Calculated properties

hexagonal lanthana (P-3m1), interstitial O complexed with interstitial O, charge -1, spin 1/2, about C1 symmetry, nucleus: La with 8 O at 2.34 to 2.87 Å, 2.71 Å from the atom with the most spin by DD-PBE0 on HSE06 geometries (remark: this charge is never the stable one; the isotropic part lacks core polarization) -> A_iso(¹³⁹La) -20.2 MHz, anisotropic HF constant b of ¹³⁹La (defined by A∥ = a + 2b) 1.99 MHz
α-Al2O3 (R-3c), La on Al's site next to interstitial H, charge 0, spin 1/2, about C1 symmetry, nucleus: La with 9 O at 2.14 to 2.89 Å and 1 H at 2.82 Å, part of the defect, 2.82 Å from the atom with the most spin by PBEsol on HSE06 geometries (remark: this charge is never the stable one; the isotropic part lacks core polarization) -> A_iso(¹³⁹La) -9.33 MHz, anisotropic HF constant b of ¹³⁹La (defined by A∥ = a + 2b) -0.67 MHz